Computed values

Chevrel phase Mo6LuS8 | anisotropic Eliashberg theory in PBEsol | superconducting temperature by anisotropic Eliashberg theory: 1.9 K; vs measured: superconducting temperature = 2.1 K
antiperovskite GaCr3N (space group Pm-3m) | anisotropic Eliashberg theory in PBEsol | superconducting temperature by anisotropic Eliashberg theory: 4.1 K